Computed values

Si₂Cl₆ + clean bixbyite Y₂O₃(111) system, coverage 0.52 × 10¹⁴ cm⁻², molecular state / rev-vdW-DF2//r2SCAN+rVV10 (remark: not checked against measurements; at best metastable, as a reacted form is lower in r2SCAN+rVV10) / adsorption energy (negative if bound): -2.11 eV
CH4 adsorbed on amorphous Al2O3 with 7.2 OH per nm², coverage 0.90 per nm², intact / RPA@PBEsol//r2SCAN+rVV10 (remark: not checked against measurements; one small patch, and a learned potential made the glass; the surface is metastable, as it has a lower form) / adsorption energy (negative if bound): -0.12 eV
SiHMe3 adsorbed on Si0.5Ge0.5(100)-(2×1), with one Cl on each dimer atom, coverage 0.82 × 10¹⁴ cm⁻², molecular state / rev-vdW-DF2//r2SCAN+rVV10 (remark: not checked against measurements; one random arrangement of the alloy) / adsorption energy (negative if bound): -0.25 eV
N₂O on clean amorphous InGaZnO₄, coverage 0.86 × 10¹⁴ cm⁻², molecular state / r2SCAN+rVV10 in VASP (remark: not checked against measurements; one small patch, and a learned potential made the glass) / adsorption energy (negative if bound): -0.62 eV
SiH₄ adsorption complex on an isolated two-dimensional WS₂ single layer, coverage 0.72 × 10¹⁴ cm⁻², molecular state / RPA@PBEsol//r2SCAN+rVV10 (remark: not checked against measurements) / adsorption energy (negative if bound): -0.15 eV
SiH₂Cl₂ on Cp-covered NiSi(111) (mixed Ni/Si termination, initially 1.9 Cp ligands per nm²), surface cell area 1.54 nm² / RPBE//rev-vdW-DF2 (remark: the same calculation in rev-vdW-DF2 missed its lab check on clean surfaces; an adsorbed state may be short-lived) / adsorption energy (negative if bound): 0.20 eV
MoBr₄(ads) on Mo₃Si(110) with Si termination / optB88-vdW//rev-vdW-DF2 (remark: the same calculation in rev-vdW-DF2 missed its lab check) / adsorption energy (negative if bound): -3.52 eV / formation energy (against Mo(s), HBr(g) and H2(g)): -4.69 eV
benzene adsorbed on bare monoclinic WO3(001), coverage 0.92 per nm², intact / rev-vdW-DF2//r2SCAN+rVV10 / adsorption energy (negative if bound): -0.45 eV
SiI4 adsorbed on Si(111), with one H on each top Si atom, coverage 0.87 per nm², intact / rev-vdW-DF2//r2SCAN+rVV10 (remark: not checked against measurements) / adsorption energy (negative if bound): -0.43 eV
NO on 1 ML H-capped 4H-SiC(0001) (one H atop each top Si), coverage 1.02 × 10¹⁴ cm⁻², molecular state / rev-vdW-DF2//r2SCAN+rVV10 (remark: not checked against measurements; at best metastable, as a reacted form is lower in r2SCAN+rVV10) / adsorption energy (negative if bound): -0.08 eV
Mo(111) with adsorbed BH₂N(CH₃)₂ / RPBE//rev-vdW-DF2 (remark: the same calculation in rev-vdW-DF2 missed its lab check) / adsorption energy (negative if bound): -0.77 eV / formation energy (against BH3(g), NH3(g), CH4(g) and H2(g)): -0.05 eV
atomic F adsorbed on fluorinated β-Ga2O3(010), with 2.9 terminal F and 8.7 bridging F per nm², adsorbate surface density 0.73 × 10¹⁸ m⁻² / r2SCAN+rVV10 (remark: not checked against measurements; the surface is metastable, as it has a lower form; a bond of the surface opens) / adsorption energy (negative if bound): -1.66 eV / adsorption energy (against half a free F2 molecule): -0.80 eV